DFT results

Crystal	System	Method	Remark	Result
polar o-phase (Pca21) HfO2 (001) film with 6 layers of metal ions and vacuum on both sides	polarization along c, per 26 Å² cell: 3 H2O on each side, 1 H⁺ removed from the positive side and added to the negative side	r2SCAN+rVV10	not checked against measurements	avg. cation Bader charge, cation layer no. 1 from positive polar face 2.66 e; avg. cation Bader charge, cation layer no. 2 from positive polar face 2.66 e; avg. cation Bader charge, cation layer no. 3 from positive polar face 2.66 e; avg. cation Bader charge, cation layer no. 4 from positive polar face 2.66 e; avg. cation Bader charge, cation layer no. 5 from positive polar face 2.66 e; avg. cation Bader charge, cation layer no. 6 from positive polar face 2.67 e
unsupported 5-cation-layer Hf0.5Zr0.5O2 (-111) slab cleaved from the monoclinic P21/c phase	interleaved Hf and Zr planes, top and bottom surfaces each with 5 H2O adsorbed per 44 Å² cell	r2SCAN+rVV10	not checked against measurements; some molecules are loosely bound and turn easily; sensitive to the arrangement of H	average Bader charge on the cations of cation plane 1, counting from the surface of higher vacuum energy 2.67 e; average Bader charge on the cations of cation plane 2, counting from the surface of higher vacuum energy 2.67 e; average Bader charge on the cations of cation plane 3, counting from the surface of higher vacuum energy 2.67 e; average Bader charge on the cations of cation plane 4, counting from the surface of higher vacuum energy 2.66 e; average Bader charge on the cations of cation plane 5, counting from the surface of higher vacuum energy 2.67 e
unsupported 5-cation-layer ZrO2 (111) slab cleaved from the centrosymmetric orthorhombic Pbcn phase	Miller indices referred to a 5.0 × 5.6 × 5.2 Å cell, clean surface	r2SCAN+rVV10	not checked against measurements; the Pbcn crystal isn't quite a minimum; it may have no barrier to the lower form; only metastable	avg. cation Bader charge, cation layer no. 1 from surface, avg. of both faces 2.64 e; avg. cation Bader charge, cation layer no. 2 from surface, avg. of both faces 2.69 e; avg. cation Bader charge, cation layer no. 3 from surface, avg. of both faces 2.69 e